{"compound": "hydroxylated α-cristobalite SiO₂(101) with 4.9 single silanols per nm²", "system": "reaction O-WF5* + H2O2 → O-WF4(OOH)* + HF (co-reactant's ligand exchange; following O-H* + WF6 → O-WF5* + HF; the grafted W is bonded to one O of the surface), surface supercell of 1.63 nm²", "method": "transition-state theory on rev-vdW-DF2//r2SCAN+rVV10", "remark": "r2SCAN+rVV10 missed its lab check on barriers; a lower path may exist; the products lie above the transition state", "log10 of the reaction rate per free site in s⁻¹ from the gas at 1 Torr and 100 °C": -3.0, "log10 of the reaction rate per free site in s⁻¹ from the gas at 1 Torr and 200 °C": -2.5, "log10 of the reaction rate per free site in s⁻¹ from the gas at 1 Torr and 300 °C": -2.2, "log10 of the reaction rate per free site in s⁻¹ from the gas at 1 Torr and 400 °C": -2.0, "base-10 logarithm of the rate constant (s⁻¹) at 100 °C, with the adsorbed state as the initial state": -0.2, "base-10 logarithm of the rate constant (s⁻¹) at 200 °C, with the adsorbed state as the initial state": 2.0}
{"compound": "Si(111) with a monolayer of H (one on each outermost Si atom)", "system": "etch step (*Si)3Si• + CH3F(g) → (*Si)3SiF + CH3(g) (the dangling bond taking F from CH3F), in-plane cell area of 1.15 nm²", "method": "transition-state theory on HSE06-D3(BJ)//r2SCAN+rVV10 with a ωB97M-V cluster correction", "remark": "r2SCAN+rVV10 missed its lab check on barriers; semilocal DFT tends to lower or remove radicals' barriers", "log10 of the reaction rate per free site in s⁻¹ from the gas phase at 1 Torr and 25 °C": -10.1, "log10 of the reaction rate per free site in s⁻¹ from the gas phase at 1 Torr and 250 °C": -3.8, "log10 of the reaction rate per free site in s⁻¹ from the gas phase at 1 Torr and 600 °C": -0.2, "log10 of the forward rate constant (s⁻¹) at 25 °C, starting from the adsorbed reactant": -2.9}